First-principles data

rutile TiO2 (space group P42/mnm), Pt on Ti's site, net spin 0 μB at charge 0 and 1 μB at charge -1 by r²SCAN (remark: depends on the cell's size; the host also self-traps holes; from an extrapolated curve; such barriers missed their lab check, and real ones can be far lower) -> Marcus hole-capture barrier, q = -1 1.34 eV
IrSi (space group Pnma, #62), Be_{i} diffusion, lattice constants ordered as b < a < c by r²SCAN (remark: not checked against measurements) -> migration barrier in all three dimensions 1.64 eV, highest saddle-point energy along the Be diffusion path relative to bulk Be 1.54 eV
amorphous In-Ga-Zn-O (In:Ga:Zn = 2:1:2), O atom (bonded to 3 In and 1 Ga; 3.62 Å from the defect) at an O vacancy (charge +2; the missing O was bonded to 2 In and 1 Ga; nearest metals Ga at 2.0 Å, In at 2.2 Å, In at 2.5 Å, Ga at 3.3 Å and Zn at 3.6 Å) by LAK on r2SCAN geometries (remark: such values missed their lab check; a learned potential made the glass; includes a lasting rearrangement of the glass) -> ¹⁷O quadrupolar coupling constant C_Q 2.37 MHz
amorphous Ga-Zn oxide (Ga:Zn = 5:1), O atom (bonded to 2 Ga and 1 Zn; 2.67 Å from the defect) at an O vacancy with one H 4.0 Å away (charge +1; as H on metal; the missing O was bonded to 3 Ga; the metals nearest to the vacant site are Ga at 1.7 Å, Ga at 2.1 Å, Ga at 2.4 Å, Ga at 3.0 Å and Ga at 3.4 Å) by r²SCAN (remark: such values missed their lab check; a learned potential made the glass; includes a lasting rearrangement of the glass) -> ¹⁷O quadrupolar coupling constant C_Q -5.51 MHz, quadrupole asymmetry parameter η 0.78
4H-SiC (space group P63mc), Mg on Si's site next to interstitial O, in its lowest form at each charge by r²SCAN (remark: not checked against measurements) -> trap level E_t − E_v (1-/2-) 2.00 eV, pressure coefficient of ε(-1/-2) − E_V 4 meV/GPa, pressure coefficient of E_C − ε(-1/-2) -2 meV/GPa
amorphous In-Ga-Zn-O (In:Ga:Zn = 1:3:6), Ga atom (with a share of the trapped electrons; neighbours O at 1.88, 1.90 and 1.94 Å; nearest metal Zn at 2.53 Å; 1.61 Å from the defect) at an O vacancy (charge 0; the missing O was bonded to 1 Ga and 3 Zn; nearest metals Ga at 1.6 Å, Zn at 1.6 Å, Zn at 2.1 Å, Zn at 2.4 Å and Ga at 3.4 Å) by r2SCAN ΔSCF (remark: not checked against measurements; a learned potential made the glass) -> ΔBE(Ga 2p) relative to the Ga mean in the defect-free film -0.57 eV
As-substituted GaN (P63mc, N-site dopant fraction 2.78%, dopant concentration 1.2×10²¹ cm⁻³), periodic dopants in the neutral charge state, lattice vectors of the r2SCAN-relaxed undoped host, spin-orbit effects omitted by TASK on r2SCAN geometries (remark: not checked against measurements) -> CBM energy of the doped crystal relative to the pristine CBM, after alignment at the host cores 0.054 eV, retained spectral weight at the conduction band minimum (CBM) 95 %, As character of the CBM 0.8 %
N-transfer step from adsorbed HCN to the Pt(111) surface, HCN* → CH* + N* by optB88-vdW//rev-vdW-DF2 (remark: the same calculation in rev-vdW-DF2 missed its lab check) -> forward barrier E_a,fwd, referenced to the adsorbed reactant 1.59 eV, apparent activation barrier, referenced to the gas-phase reactant 0.53 eV